Calculated properties

Formula, Space group, System, Theory, Remark, Result
the reaction Al(CH3)2Cl2* → Al(CH3)2Cl* + Cl* on Al/Co-terminated CoAl(110), -, -, r2SCAN+rVV10//rev-vdW-DF2, the same calculation in rev-vdW-DF2 missed its lab check; a bond is so stretched that an adsorbate may be little more than its pieces; a pose with a barely broken bond is lower; the slab's lower magnetic state isn't used, activation energy from the adsorbed reactant 0.36 eV
pair of neutral Nb and W atoms in vacuum, -, "lowest-energy state found, with respect to the isolated atoms", scalar-relativistic ωB97M-V, not checked against measurements, interaction energy ΔE_int at 0.35 Å 10176.5 eV; interaction energy ΔE_int at 0.4 Å 6979.4 eV; interaction energy ΔE_int at 0.45 Å 4890.9 eV; interaction energy ΔE_int at 0.5 Å 3444.2 eV; interaction energy ΔE_int at 0.6 Å 1813.9 eV; interaction energy ΔE_int at 0.7 Å 1032.3 eV
the gas-phase dissociative ionization e⁻ + BMe2Cl → BMe2 + Cl⁺ + 2 e⁻, -, -, CCSD(T)//ωB97X-D3(BJ), not checked against measurements, thermochemical onset at 0 K 18.23 eV
gas-phase dissociative ionization e⁻ + SnEtCl2 → SnCl2⁺ + C2H5 + 2 e⁻, -, -, PBE0-D3(BJ)//ωB97X-D3(BJ), not checked against measurements, thermochemical onset at 0 K 10.73 eV
wurtzite ZnO with Ca on 8.33% of the cation sites, -, "(0001) film at +1% biaxial strain, one quasi-random Zn44Ca4O48 cell", r2SCAN+rVV10, -, "mean Born effective charge of Zn, ⊥ c 2.08 e; mean c-axis Born effective charge of Zn 2.10 e; mean Born effective charge of Ca, ⊥ c 2.26 e; mean c-axis Born effective charge of Ca 2.38 e; mean Born effective charge of O, ⊥ c -2.10 e; mean c-axis Born effective charge of O -2.13 e"
SiFI3* → SiFI2* + I* on the Si-terminated tetragonal MoSi2(112) surface, -, -, rev-vdW-DF2, this method missed its lab check, saddle-point energy with respect to the gaseous reactant -1.83 eV
gaseous SiF2, -, name: silicon difluoride, CCSD(T)//ωB97X-D3(BJ), not checked against measurements, vertical electron affinity (VEA) 0.13 eV; VDE of the anion 0.43 eV
the gas-phase dissociative ionization e⁻ + MoF5(OH) → MoF5⁺ + OH + 2 e⁻, -, -, B2GP-PLYP-D3(BJ)//ωB97X-D3(BJ), not checked against measurements, thermochemical onset at 0 K 12.91 eV
CuCl2(001) surface, -, "reaction Cu* + 2 Cl* + 2 Hhfac(g) → Cu vacancy + Cu(hfac)2(g) + 2 HCl(g) at a top Cu atom (originally bonded to 4 Cl), cell area 1.67 nm²", rev-vdW-DF2//r2SCAN+rVV10, r2SCAN+rVV10 missed its lab check on which materials etch; a lower magnetic state may exist; its electronic state is in doubt, overall reaction energy per atom removed 2.48 eV
amorphous 1:3:6 indium-gallium-zinc oxide, -, "O atom (bonded to 1 Ga and 3 Zn at 1.86 to 2.14 Å), sample 1, generated by quenching, no defect introduced", HSE06 on r2SCAN geometries, such values missed their lab check; a learned potential made the glass, NQCC C_Q for ¹⁷O 2.65 MHz
palladium mercury selenide Pd5HgSe, "P4/mmm, no. 123", r2SCAN-relaxed structure, LAK + Boltzmann transport with a constant mean free path, the same calculation in r2SCAN missed its lab check, apparent charge-carrier density from the modulus of the mean Hall constant at 295 K 0.908 ×10²² cm⁻³; Hall mobility μH at 295 K per nanometer of mean free path 2.73 cm²/Vs
a-In-Zn-O (In:Zn = 1:5) containing an H_i defect, -, -, r²SCAN, "a learned potential made the glass; not checked against measurements; leaves out levels buried in the valence band; some of its traps are shallow in r2SCAN, and may ionise in a larger cell", "standard deviation over sites of the filled Kohn-Sham defect level (charge -1, as a hydroxyl beside two trapped electrons) 0.27 eV"
"HfCl4 adsorbed on germanium (100)-(2×1) with one OH and one H on every dimer, the OH groups lined up on the same side of the row", -, "coverage 0.78 per nm², reacted: split into HfOHCl3 (with OH from the surface, on O) and Cl (on Ge), 1 Hf-Cl bond opened", rev-vdW-DF2//r2SCAN+rVV10, not checked against measurements; other products may be lower, reactive adsorption energy E_ads vs. gas-phase adsorbate (more negative = stronger binding) -1.55 eV
TiN(001)/a-Al2O3/TiN(001) (+5.2 O/nm²), -, Al atom (bonded to 4 O at 1.76 to 1.87 Å; bonded to the added O; 3.2 Å into the amorphous Al2O3 from the electrode's outer plane) at interstitial O (2.1 Å into the amorphous Al2O3 from the electrode's outer plane) in a stack, PBEsol ΔSCF on r2SCAN geometries, "atoms' shifts narrowly missed their lab check; one small model of the interface; the stack has a lower, rebuilt form; includes a wider rearrangement of the stack; atoms move off their sites; the frozen core made Al's shifts 12% off in test molecules", defect-induced shift in the Al 2p binding energy of the same atom 0.26 eV; Al 2p initial-state shift referenced to the same atom without the defect 0.23 eV; final-state (screening) contribution to the Al 2p binding energy shift relative to the same atom in the defect-free structure 0.03 eV
a-SiO2 with 1.4 free OH/nm², -, "ligand transfer O* + SO2Cl2 → O-SO2Cl* + Cl*, which hands Cl to a top Si atom (originally bonded to 4 O), cell area 1.45 nm²", r2SCAN+rVV10, "not checked against measurements; one patch of a glass that a learned potential made; the site is in a strained three-membered ring; the surface is metastable, as it has a lower form", "activation energy from the adsorbed state 2.15 eV; TS energy relative to separated reactants 1.52 eV; transition-state energy relative to the final state, ETS − EFS 3.07 eV; overall activation barrier (maximum energy increase from any state to a subsequent one) 2.15 eV"
rutile (TiO2), -, "hydrogen–hydrogen defect pair (H_i–H_i), charge 0, spin 1, about C1 symmetry, nucleus: O with 3 Ti at 1.88 to 2.03 Å, 2.03 Å from the atom with the most spin", PBEsol on HSE06 geometries, "the sign means little, as η is near 1", nuclear quadrupole coupling constant of ¹⁷O 0.90 MHz